Simulation summary

HSE06 predicts that an O vacancy near the SiO₂/Si₀.₇₅Ge₀.₂₅(001) interface, with Si₀.₇₅Ge₀.₂₅ strained to Si (0.9 Å into the Si0.75Ge0.25 from interface 1, total charge 0, reaction: Si-Si + H2O → Si-OH + H-Si) (remark: one path at one site in one model; the bonds that change differ from those named; the reactants have a lower arrangement; not checked against measurements) has an initial-state energy, EIS, with the lone neutral site and H₂O in the gas phase as the energy zero of 0.11 eV.
r2SCAN gives an interstitial Ar atom (Arᵢ) in Al (Fm-3m) (Ar displaces one Al atom and takes its lattice site, in equilibrium with Ar at 1 bar, neglecting compound formation) (remark: not checked against measurements; the small cell strains the interstitial, raising its energy) a log10 of the argon solubility (atoms per host atom) at 100 °C of -119.2, a log10 of the argon solubility (atoms per host atom) at 400 °C of -68.5 and a log10 of the argon solubility (atoms per host atom) at 800 °C of -44.9.
r²SCAN+rVV10 with PBEsol's Born charges and ε∞ gives the Ruddlesden–Popper (RP) compound Ba₅Zr₄O₁₃ (stress-free, space group Ccce, the ideal Ruddlesden-Popper cell's axes a ≤ b, single domain at 0 K and fixed strain) (remark: its symmetry isn't settled) a static dielectric tensor component εaa of 45.9, a static permittivity εb of 45.9 and a c-axis static dielectric constant of 30.4.
HSE06 on r²SCAN geometries gives an O atom (bonded to 4 In at 2.09 to 2.31 Å) in amorphous In-Ga-Zn-O (In:Ga:Zn = 3:1:1) (pristine structure from quench run 7) (remark: such values missed their lab check; a learned potential made the glass) a ¹⁷O NMR quadrupolar coupling parameter C_Q of -1.99 MHz.